Calculated properties

According to HSE06, ZnSO4·H2O (C2/c) has a theoretical band-gap energy of 6.7 eV. At the r²SCAN level, aluminum monoxycarbide (R-3m) shows a theoretical density of 3.44 g/cm^3, a signed distance to the hull of all other phases (positive above) of 85 meV/atom and a cohesive energy Ec of 5.83 eV/atom. In the lab, Al2CO (wurtzite, P63mc) shows a density of 3.09 g/cm³ (X-ray density). At the r²SCAN level, Bi2CdO5 (Pbca) shows a bulk modulus of 94 GPa. According to r2SCAN+U, Sr2MnMoO6 (P21/c) has a shear elastic modulus of 63 GPa and a Young's modulus of 164 GPa. According to r²SCAN, the (110) ordered In0.25Ga1.75O3 surface (P-1) has a specific surface energy of 0.6 J/m^2. According to r²SCAN, the (111) molybdenum diphosphide surface (Cmc21) has a specific surface energy of 1.6 J/m^2. At the r²SCAN level, ErZnAsO (P4/nmm) shows a theoretical density of 8.01 g/cm^3 and a signed distance to the hull of all other phases (positive above) of -15 meV/atom. According to PBEsol, Tc3Co (P63/mmc) has a formation energy from the elements of -0.1 eV/atom. At the r2SCAN+rVV10 level, KAg2Cl3 (Immm) shows an atomic volume of 24 Å3/atom. According to r2SCAN+U, Na3Cu2FeO6 (C2/m) has a shear elastic modulus of 80 GPa and a Young's modulus of 198 GPa. According to r²SCAN, CdCr2Te4 (Fd-3m) has a net magnetic moment μ of 0.9 Bohr magnetons per atom. At the r²SCAN level, the (100) Co3Ga2Ge2 surface (Immm) shows a work function of 4.8 eV. According to r²SCAN, Zr6Os7Ga16 (I4mm) has a theoretical density of 10.51 g/cm^3, a signed distance to the hull of all other phases (positive above) of 104 meV/atom, a cohesive energy Ec of 5.07 eV/atom and a total density of states (TDOS) at EF of 0.41 per eV per atom. At the HSE06 level, manganese titanate (R3c) shows a K_HSE06 of 168 GPa, a G_HSE06 of 72 GPa and a HSE06 Young's modulus of 190 GPa. Experimentally, it has a bulk modulus of 158 GPa (LiNbO3 type, MnTiO3 II). At the r²SCAN level, NaCaIrH6 (F-43m) shows a net magnetic moment μ of 0.0 Bohr magnetons per atom. According to r2SCANh, wurtzite-derived Mg2SbN3 (Cmc21) has an atomic volume of 13 Å3/atom.